crystal; case; functional; remark; result
AlN(0001) surface with three F atoms per four surface Al atoms; "surface Al atom (bonded to 3 N, and to Cl of the adsorbate; 1.7 Å below the adsorbate-free surface's top heavy atom) beside reacted AlMe2Cl (split into C2H6Al (on Al and F) and Cl (on Al)), adsorption density 1.00 nm⁻²"; HSE06 ΔSCF on r²SCAN+rVV10 geometries; "its lab check passed, but had no case like this; the slab has an unscreened polarization field; the slab's own field lowers the top's lines by roughly 0.55 eV against the substrate's; its calibration, in a metal, may not carry over; other products may be lower"; core-level Al 2p3/2 binding energy (from the vacuum level of the adsorbate-free surface, calibrated to one measured line) 79.93 eV
pristine aluminum (111) substrate; "surface Al atom (bonded to 6 Al, and to F of the adsorbate; 0.4 Å above the adsorbate-free surface's top heavy atom) beside adsorbed atomic F, adsorption density 0.91 nm⁻²"; RPBE ΔSCF on r²SCAN+rVV10 geometries; its lab check passed, but had no case like this; "core-level Al 2p3/2 binding energy (from the Fermi level, calibrated to one measured line) 72.96 eV; core-level Al 2p3/2 binding-energy shift (relative to the substrate's own line) 0.31 eV"
bare (110) face of RuAl; "surface Al atom (bonded to 6 Ru and 4 Al, and to Cl and Mo of the adsorbate; 0.2 Å below the adsorbate-free surface's top heavy atom) beside intact adsorbed MoO2Cl2, adsorption density 1.00 nm⁻²"; PBEsol ΔSCF on r²SCAN+rVV10 geometries; "its lab check passed, but had no case like this; partly dissociated, with a bond stretched by over 18%; its calibration, in a metal, may not carry over; at best metastable, as a reacted form is lower"; core-level Al 2p3/2 binding energy (from the Fermi level, calibrated to one measured line) 72.24 eV
a-Al₂O₃ (7.2 OH/nm²); Al atom (bonded to O and 2 C, and to O of the surface) of intact adsorbed AlMe2(OiPr), adsorption density 0.90 nm⁻²; PBEsol ΔSCF on r²SCAN+rVV10 geometries; "its lab check passed, but had no case like this; one small patch, and a learned potential made the glass; the surface is metastable, as it has a lower form; its calibration, in a metal, may not carry over; a bond of the surface opens"; core-level Al 2p3/2 binding energy (from the vacuum level of the adsorbate-free surface, calibrated to one measured line) 78.44 eV